The reaction Sn-O-H* + ZrCl4 → Sn-O-ZrCl3* + HCl (next cycle's ligand exchange; following O-H* + SnCl4 → O-SnCl3* + HCl and then O-SnCl3* + H2O → O-SnCl2(OH)* + HCl and then O-SnCl2(OH)* + H2O → O-SnCl(OH)2* + HCl and then O-SnCl(OH)2* + H2O → O-Sn(OH)3* + HCl; the grafted Sn is bonded to one O and one OH of the surface) on α-cristobalite SiO2(101) with 4.9 single silanols per nm² (1.63 nm² cell) was studied in r²SCAN+rVV10 (remark: the starting surface has a lower form; so low a frequency is only rough), where its lower limit for the imaginary reaction-coordinate frequency of the activated complex equals 38 cm^-1.

The etch step *AlCl + HCl(g) → *AlCl-Cl + H (on 1 N), where Cl is shared with Al (HCl splitting its H-Cl bond; once the site has reacted with 1 HCl) on adsorbate-free AlN(10-10) (0.93 nm² surface cell) was studied in r²SCAN+rVV10 (remark: the molecule first splits at other atoms; the saddle covers only a later part of the step; so low a frequency is only rough), where its lower limit for the imaginary reaction-coordinate frequency of the activated complex equals 47 cm^-1.

The etch step (*N)2(*NH)SiF + HF(g) + HF(g) → (*N)(*NH)SiF2 + *NH + HF(g) (HF breaking the Si-N back bond (to *N), with a second HF as the proton's relay) on amorphous Si3N4 with 4.3 F and 4.3 NH per nm² (at the Si that starts bonded to F at 1.59, N at 1.69, N at 1.80 and N at 1.84 Å, whose 1.80 Å bond breaks, 1.16 nm² cell) was studied in r²SCAN+rVV10 (remark: one patch of a glass that a learned potential made; one site of one small amorphous model; the surface is metastable, as it has a lower form), where its lower limit for the imaginary reaction-coordinate frequency of the activated complex equals 368 cm^-1.

Within r²SCAN+rVV10, the reaction Si2H6(g) + H* → Si2H5* + H2(g) (exchange with a surface group; the molecule's Si atom gives one of its own H atoms to the leaving group, and takes the surface's) at a surface Ge atom on H-terminated Ge(001)-(2×1) (2.56 nm² surface cell) is found to have a lower bound on the size of the imaginary frequency along the reaction coordinate at the TS of 892 cm^-1.